| Compound | Symmetry | Case | Functional | Result |
|---|---|---|---|---|
| BaSr2Nb6F20 | P21/m, #11 | - | r²SCAN | crystallographic density D_x 4.48 g/cm^3; formation energy ΔE_cp relative to the most competing phases 59 meV per atom; cohesive energy (E_coh) 5.43 eV per atom |
| La4GaTe3 | Cmmm | - | r2SCAN+rVV10 | crystallographic density D_x 6.27 g/cm^3; formation energy ΔE_cp relative to the most competing phases 17 meV per atom; cohesive energy (E_coh) 5.00 eV per atom; D(E_F) 0.50 per eV per atom |
| Pd8CuAg5Hg2 | P4/mmm, #123 | - | r²SCAN | crystallographic density D_x 11.96 g/cm^3; formation energy ΔE_cp relative to the most competing phases 18 meV per atom; cohesive energy (E_coh) 3.37 eV per atom; D(E_F) 0.21 per eV per atom |
| ScHf2Ti6N9 | P-31m, #162 | - | r²SCAN | crystallographic density D_x 7.40 g/cm^3; formation energy ΔE_cp relative to the most competing phases 26 meV per atom; cohesive energy (E_coh) 6.84 eV per atom; D(E_F) 0.37 per eV per atom |
| ThUPt2 | Pmmn, #59 | - | r²SCAN | crystallographic density D_x 14.93 g/cm^3; formation energy ΔE_cp relative to the most competing phases 3 meV per atom; cohesive energy (E_coh) 6.76 eV per atom; D(E_F) 0.91 per eV per atom |
| MgNb4O8 | F-43m, #216 | - | r²SCAN | crystallographic density D_x 5.55 g/cm^3; cohesive energy (E_coh) 6.45 eV per atom |
| Nb6AlBi | I4/mmm | - | r²SCAN | crystallographic density D_x 8.27 g/cm^3; formation energy ΔE_cp relative to the most competing phases 55 meV per atom; cohesive energy (E_coh) 5.66 eV per atom; D(E_F) 0.66 per eV per atom |
| ThAl4C4 | P2/m, #10 | - | r²SCAN | crystallographic density D_x 5.00 g/cm^3; formation energy ΔE_cp relative to the most competing phases 180 meV per atom; cohesive energy (E_coh) 5.80 eV per atom |
| Hg(OH)F | P212121 | - | r2SCAN+rVV10 | crystallographic density D_x 7.93 g/cm^3; formation energy ΔE_cp relative to the most competing phases -13 meV per atom; cohesive energy (E_coh) 2.87 eV per atom |
| ZnAl2SiN4 | Pc, #7 | - | r²SCAN | crystallographic density D_x 4.08 g/cm^3; formation energy ΔE_cp relative to the most competing phases 19 meV per atom; cohesive energy (E_coh) 5.35 eV per atom |
| Nb35WN18 | Cm, #8 | - | r²SCAN | crystallographic density D_x 8.44 g/cm^3; formation energy ΔE_cp relative to the most competing phases 17 meV per atom; cohesive energy (E_coh) 6.94 eV per atom; D(E_F) 0.38 per eV per atom |
| CuAu7(SeO3)8 | P-1, #2 | - | optB86b-vdW | crystallographic density D_x 6.57 g/cm^3; formation energy ΔE_cp relative to the most competing phases 42 meV per atom |
| LaRu2C2 | Fddd, #70 | - | r²SCAN | crystallographic density D_x 8.59 g/cm^3; formation energy ΔE_cp relative to the most competing phases 39 meV per atom; cohesive energy (E_coh) 6.54 eV per atom; D(E_F) 0.51 per eV per atom |
| Sr24UW7N32 | P1, #1 | spin-unpolarized | r2SCANh | crystallographic density D_x 5.66 g/cm^3 |
| Sc4Nb4F27 | P-1, #2 | - | r²SCAN | crystallographic density D_x 3.60 g/cm^3; cohesive energy (E_coh) 5.54 eV per atom |
| LaAl3 | P63/mmc | - | r²SCAN | crystallographic density D_x 4.32 g/cm^3; formation energy ΔE_cp relative to the most competing phases 52 meV per atom; cohesive energy (E_coh) 4.11 eV per atom; D(E_F) 0.47 per eV per atom |